{"compound": "clean rutile SnO2(110)", "system": "band of the antisymmetric Sn-O stretch of O bonded to Mo and three Sn (mixed with the Sn-O stretch of O bonded to Mo and Sn; the lower in wavenumber of 2 such; one mode per cell) at the reacting site after the step MoO2Cl2 → MoO2Cl* + Cl*, cell area 1.3 nm²", "method": "rev-vdW-DF2", "remark": "not checked against measurements; the product may have lower forms", "surface-normal component of the infrared intensity per cell [km/mol]": 0.2}
{"compound": "a shorted capacitor of tetragonal (P4mm) PbZr0.5Ti0.5O3 (001) between V(001) electrodes", "system": "17 cation planes thick, ending in (Zr,Ti)O2, ordered alloy, bcc V strained to fit the film, abrupt single-domain model, planes counted from the interface that the polarization points away from", "method": "r2SCAN+rVV10", "remark": "not checked against measurements; the electrode is strained by up to 5.3%", "average atoms-in-molecules (AIM) charge per cation in cation layer 7 [e]": 2.45, "average atoms-in-molecules (AIM) charge per cation in cation layer 8 [e]": 1.40, "average atoms-in-molecules (AIM) charge per cation in cation layer 9 [e]": 2.45, "average atoms-in-molecules (AIM) charge per cation in cation layer 10 [e]": 1.40, "average atoms-in-molecules (AIM) charge per cation in cation layer 11 [e]": 2.45, "average atoms-in-molecules (AIM) charge per cation in cation layer 12 [e]": 1.40}